When rocksalt MgO with 2 Mg replaced by Zn in a supercell of 16 formula units (one quasi-random cell, stress-free, space group Fmmm) is calculated with r2SCAN+rVV10 (remark: not checked against measurements), the ECoN(Mg) is 6, the max. Mg displacement from ideal site is 0.00 Å and the max. O displacement from ideal site is 0.03 Å.
We ran r2SCAN+rVV10 on orthorhombic antipolar Hf0.5Zr0.5O2 (space group No. 61, Pbca) containing magnesium on 6.25% and tantalum on 12.5% of its cation sites (unstressed, disorder represented by a single Hf13Zr13Ta4Mg2O64 quasirandom cell) and found that its ECN of Mg is 6.5, its average first-shell bond length of Mg is 2.167 Å, its ECN of O is 3.4 and its average first-shell bond length of O is 2.122 Å.